First-principles data

Crystal, Space group, System, Method, Remark, Result
Ir4Mo2NbTaSi4, Pm, ε_biax = -2.4% in the (001) plane, PET-OMat-S (machine-learned potential), -, "energy relative to the unstrained cell 22.62 meV/atom; mean in-plane stress, positive in tension -10.67 GPa"
MoW5NbTa, R3m, "ε_biax = +1.6% in the (0001) plane, all other strains zero", SevenNet-l3i5 (machine-learned potential), -, "energy relative to the unstrained cell 15.01 meV/atom; mean in-plane stress, positive in tension 8.706 GPa"
C40 MoSi2, -, ε_biax = +3% in the (0001) plane, PET-OMat-S (machine-learned potential), -, "energy relative to the unstrained cell 24.23 meV/atom; mean in-plane stress, positive in tension 8.872 GPa"
WNb3O8, Cmmm, ε_biax = +1.5% in the (100) plane, r²SCAN, doubtful, energy relative to the unstrained cell 9.089 meV/atom